Computed values

Crystal; Space group; Functional; Result
BaTh3Ir4; Pmmn; PBE; "ρ_calc 13.31 g/cm³; formation energy with respect to competing phases 42 meV atom⁻¹; cohesive energy 7.02 eV per atom; D(EF) 0.54 per eV per atom"
TiWAlB6; R3m; r2SCAN; "ρ_calc 7.05 g/cm³; formation energy with respect to competing phases 56 meV atom⁻¹; cohesive energy 6.38 eV per atom; D(EF) 0.26 per eV per atom"
NaHf2RuAu2; P4/mmm; r2SCAN; "ρ_calc 12.64 g/cm³; cohesive energy 5.01 eV per atom; D(EF) 0.537 per eV per atom"
Rh2B; I4/mcm; PBE; "ρ_calc 10.56 g/cm³; formation energy with respect to competing phases 153 meV atom⁻¹; cohesive energy 6.03 eV per atom; D(EF) 1.25 per eV per atom"